DFT results

- YAG (YAG) (space group Ia-3d, no. 230), Bᵢ: DD-RSH-CAM (remark: this charge state isn't settled) B–O nearest-neighbour bond length for charge -2 1.47 Å, B–O nearest-neighbour bond length for charge -3 1.54 Å